{"formula": "amorphous In-Zn oxide (In:Zn = 1:1)", "case": "O atom (bonded to 1 In and 2 Zn at 1.84 to 2.09 Å), defect-free, quenched sample 5", "xc": "LAK on r2SCAN geometries", "remark": "such values missed their lab check; a learned potential made the glass", "electric quadrupole coupling constant C_Q of the O-17 nucleus [MHz]": 4.71}
{"formula": "non-crystalline Ga-Zn oxide of metal composition Ga:Zn = 5:1", "case": "O atom (bonded to 2 Ga and 1 Zn; 3.97 Å from the defect) at an O vacancy (charge +2; the missing O was bonded to 2 Ga and 2 Zn; nearest metals Ga at 2.2 Å, Ga at 2.4 Å, Zn at 2.5 Å, Zn at 2.8 Å and Ga at 3.4 Å)", "xc": "LAK on r2SCAN geometries", "remark": "such values missed their lab check; a learned potential made the glass", "electric quadrupole coupling constant C_Q of the O-17 nucleus [MHz]": 4.85}
{"formula": "In-Ga-Zn oxide (amorphous, 1:2:1 metal atomic ratio)", "case": "O atom (bonded to 1 In, 1 Ga and 1 Zn; 3.11 Å from the defect) at an O vacancy (charge 0; the missing O was bonded to 2 In and 1 Ga; nearest metals Zn at 1.5 Å, Ga at 1.8 Å, In at 2.2 Å, In at 2.4 Å and In at 3.7 Å)", "xc": "LAK on r2SCAN geometries", "remark": "such values missed their lab check; a learned potential made the glass", "electric quadrupole coupling constant C_Q of the O-17 nucleus [MHz]": 5.17}
{"formula": "amorphous In-Ga oxide (In:Ga = 1:5)", "case": "O atom (bonded to 3 Ga at 1.84 to 1.90 Å), defect-free, quenched sample 6", "xc": "LAK on r2SCAN geometries", "remark": "such values missed their lab check; a learned potential made the glass", "electric quadrupole coupling constant C_Q of the O-17 nucleus [MHz]": 5.52}